* a-SiO₂ (4.1 OH/nm²), loss peak (mostly the bend of CH bonded to two C and Ru) in the infrared difference spectrum (after less before, reacting groups only, field normal to the surface, 20 cm-1 line width) of the step O-H* + O-Ru(C5H5)* → (O)2Ru* + CpH (earlier: RuCp2 binds at O-H and loses Cp as CpH), 1.5 nm² surface cell: r2SCAN+rVV10 (remark: such values missed their lab check in r2SCAN+rVV10; one small patch, and a learned potential made the glass; the product may have lower forms) band position (harmonic approximation) 1414 1/cm